DFT results

With RPBE-D3//r2SCAN+rVV10, we obtain for clean GaN(10-10) with adsorbed RuO4 (coverage 1.01 per nm², reacted: split into RuO3 (on Ga and N) and O (on Ga), 1 Ru-O bond opened) (remark: not checked against measurements; other products may be lower) an E_ads for reactive adsorption from the gas phase (negative if exothermic) of -1.60 eV.
Calculations on SiH3(NiPr2) on the unpassivated (111) face of bixbyite-phase In2O3 (coverage 0.56 per nm², reacted: its Si on 1 O, rearranged, and in the adsorbate 1 Si-H bond opened and 1 N-H bond formed, and in the surface 1 In-O bond opened) with rev-vdW-DF2//r2SCAN+rVV10 (remark: not checked against measurements; electrons probably enter the slab's conduction band, so it's sensitive to the cell and method; other products may be lower) yield an E_ads for reactive adsorption from the gas phase (negative if exothermic) of -3.39 eV.
With RPBE-D3//r2SCAN+rVV10, we obtain for acetylacetone (enol) adsorbed on β-Si3N4(10-10) with 4.5 NH2 and 4.5 NH per nm² (coverage 0.76 per nm², reacted: split into C5H7O2 (unbound) and H (on N), 1 O-H bond opened) (remark: not checked against measurements; other products may be lower) an E_ads for reactive adsorption from the gas phase (negative if exothermic) of -1.05 eV.
Calculations on acetylacetone (enol) adsorbed on bare Si(111), with adatoms and rest atoms (2×2) (coverage 0.65 per nm², reacted: split into C5H7O2 (on Si) and H (on Si), 1 O-H bond opened) with RPBE-D3//r2SCAN+rVV10 (remark: the same calculation in r2SCAN+rVV10 missed its lab check; other products may be lower) yield an E_ads for reactive adsorption from the gas phase (negative if exothermic) of -2.00 eV.
Calculations on F2 adsorbed on Si0.5Ge0.5(100) terminated by OH at every dimer Si and H at every dimer Ge, on alternating sides of the row (coverage 0.82 per nm², reacted: split into 2 × F (on Si), 1 F-F bond opened) with rev-vdW-DF2//r2SCAN+rVV10 (remark: not checked against measurements; one random arrangement of the alloy) yield an E_ads for reactive adsorption from the gas phase (negative if exothermic) of -7.65 eV.
With RPBE-D3//r2SCAN+rVV10, we obtain for CF2 on the bare surface of amorphous HfO2 (coverage 0.84 per nm², reacted: split into CF (on Hf and O) and F (on Hf), 1 C-F bond opened) (remark: not checked against measurements; one small patch, and a learned potential made the glass; other products may be lower) an E_ads for reactive adsorption from the gas phase (negative if exothermic) of -3.33 eV.
Calculations on CO adsorbed on bare Ge(111), with adatoms and rest atoms (2×2) (coverage 0.60 per nm², reacted: its C on 2 Ge, inserted into a surface bond, and in the surface 1 Ge-Ge bond opened) with HSE06-D3//r2SCAN+rVV10 (remark: the same calculation in r2SCAN+rVV10 missed its lab check; other products may be lower) yield an E_ads for reactive adsorption from the gas phase (negative if exothermic) of -0.37 eV.
With r2SCAN+rVV10, we obtain for acetic acid adsorbed on Pt(111), with a quarter layer of O in fcc hollows (2×2) (coverage 0.94 per nm², reacted: split into C2H3O (on O and Pt) and OH (on Pt), 1 C-O bond opened) (remark: not checked against measurements; other products may be lower) an E_ads for reactive adsorption from the gas phase (negative if exothermic) of -0.92 eV.
With rev-vdW-DF2//r2SCAN+rVV10, we obtain for MeOH adsorbed on bare monoclinic ZrO2(001) (coverage 0.93 per nm², reacted: split into CH3O (on Zr) and H (on O), 1 O-H bond opened) (remark: the surface is metastable, as it has a lower form; other products may be lower) an E_ads for reactive adsorption from the gas phase (negative if exothermic) of -2.15 eV.